DFT results

- ordered Mo$_{0.5}$W$_{0.5}$Se$_{3}$ (C2/m): GFN1-xTB (tight binding) bulk modulus B 90 GPa
- TaNb$_{2}$ (Fd$\bar{3}$m): HSE06 bulk modulus B 197 GPa
- MgHfZn$_{2}$ (Fm$\bar{3}$m): PBEsol bulk modulus B 93 GPa
- ordered Ba$_{1.5}$Sr$_{1.5}$Zn (Immm): PBEsol bulk modulus B 15 GPa